Computed values

According to rev-vdW-DF2//r2SCAN+rVV10, the reaction Hf(NMe2)4 → Hf(NMe2)3* + NMe2* (dissociative adsorption) on bare GaN(10-10) (0.99 nm² cell) (remark: not checked against measurements) has an energy of adsorption before reaction, with negative values for bound states of -4.09 eV and an E_rxn at the most stable site found (product vs. separated reactants) of -4.28 eV.

According to HSE06 (relaxed in HSE06), a single O₂ molecule in an interstitial position in amorphous 2:1 In-Ga oxide (void-adjacent site, q = 0 geometry: triplet O₂, d(O–In) = 2.62 Å, no metal bond on the second O) (remark: a learned potential made the glass; not checked against measurements, and a related check on crystals missed; one site in one model) has a trap depth E_c − E_t (0/-2) of 0.39 eV, a trap depth E_c − E_t (0/-1) of 0.54 eV and a trap depth E_c − E_t (-1/-2) of 0.24 eV.

At the optB88-vdW//rev-vdW-DF2 level, the reaction C2H6* → 2 CH3* on Si/Ti-terminated C54-TiSi2(131) (axes a < b < c) (remark: the same calculation in rev-vdW-DF2 missed its lab check) shows an activation energy from the adsorbed reactant of 2.22 eV and a transition-state level on the energy profile, with the gas-phase reactant as zero of 1.60 eV.

According to r2SCAN+rVV10, the reaction Si-O + H2O → Si-OH + H-O of one molecule with one Si-O bond in amorphous Hf2Si2O5N2 (at one 1.62 Å bond picked for a low transition state and for a low product, with the attacked Si bonded to 3 O and 1 N, and the leaving O to 2 Si at an angle of 132° to the bond, in the product) (remark: a learned potential made the glass; other bonds change too) has a Bader atomic charge Q of the attacked silicon centre of 3.20 e, an atoms-in-molecules (AIM) net charge of the leaving oxygen of -1.50 e, a Bader charge on the O atom of the molecule of -1.50 e and a Bader charge of the transferred hydrogen of 0.69 e.

At the RPBE level, the asymmetrical [110] tilt boundary (0 0 1)∥(2̄ 2 1) (70.5° misorientation) in RuAl with the CsCl structure (remark: not checked against measurements) shows an excess energy of the grain boundary per unit area of 1.14 J/m^2.

According to r2SCAN with spin–orbit coupling + Boltzmann transport, B20 PtAl in P213 (remark: the same calculation in r2SCAN missed its lab check) has a ρ_ph(295 K) of 29.0 μΩ-cm, a ρ_ph(373 K) of 36.7 μΩ-cm and a ρ_ph(673 K) of 62.7 μΩ-cm.

According to r2SCAN ΔSCF on r2SCAN+rVV10 geometries, an F atom (bonded to Si of the surface; F-surface Si 1.65 Å) of reacted NF3 (split into N (on Si) and 3 × F (on Si)) on Cl-covered Si(100)-p(2×1) with all dimers doubly occupied (one Cl per dimer Si) (surface coverage 0.85 nm⁻²) (remark: other products may be lower) has a F 1s BE (vs. E_vac of the adsorbate-free surface, one-point calibration to experiment) of 691.37 eV.

At the r2SCAN on r2SCAN+rVV10 geometries level, a surface O atom (bonded to 2 Ta, and to Ti of the adsorbate; 1.7 Å below the adsorbate-free surface's top heavy atom) beside the adsorbed product of the step O-H* + Ti(NMe2)4 → O-Ti(NMe2)3* + HNMe2 on a-Ta₂O₅ (4.7 OH/nm²) (surface coverage 0.79 nm⁻²) (remark: one small patch, and a learned potential made the glass; the surface is metastable, as it has a lower form; the product may have lower forms) shows a Q_Bader of O (ground state) of -1.26 e and a Q_Bader of O (final state, incl. core-hole charge) of -0.78 e.

At the CCSD(T)//ωB97X-D3(BJ) level, the gas-phase DEA reaction CH₂ClI + e⁻ → CHClI + H⁻ (remark: not checked against measurements) shows a thermodynamic threshold (T = 0 K) of 3.35 eV.

According to DFT-r2SCAN, C11b WSi₂ with Cu substituted on Si sites at the (114)[11̄0] symmetric tilt grain boundary (0.82 nm² per solute atom) (remark: not checked against measurements) has a change in Griffith work of interfacial separation per solute atom (Rice-Wang, negative if embrittling), solute at the energetically preferred site on either fracture surface of 0.77 eV, a solute-induced change in work of separation, with the solute at its most stable site on either fracture surface of 0.15 J/m^2 and a fracture-surface segregation energy, lowest over the sites of both surfaces, relative to substitutional solute in bulk WSi₂ (negative = attractive) of -0.51 eV.

At the CCSD(T)//ωB97X-D3(BJ) level, the gas-phase dissociative ionization e⁻ + HfO(OH)2 → Hf(OH)2⁺ + O + 2 e⁻ (remark: not checked against measurements) shows a thermodynamic threshold (T = 0 K) of 13.53 eV.

At the DFT-HSE06 level, a Si vacancy near the interface of SiO2 on Si(001) under 1.5% biaxial compression (2.1 Å into the Si from interface 1, at a site bonded to 4 Si) (remark: one site in one model; this method missed its lab check) shows an A_iso(29Si) of the atom with the highest spin population, q = +1 of -283.2 MHz.